Simulation summary

- Ba10Cl4FN5 in #166: r2SCAN+rVV10 F 2p orbital occupancy per atom 5.7, occupied F 2p band center relative to the valence band maximum -5.79 eV